Calculated properties

Crystal & Space group & Theory & Result \\
\hline
Zr24IrO47 & P1 & DFT (PBEsol) & bulk modulus 189 GPa \\
Sc$_{2}$NaRbO$_{4}$ & #194 & hybrid DFT (HSE06) & net moment 0.0 μB/atom \\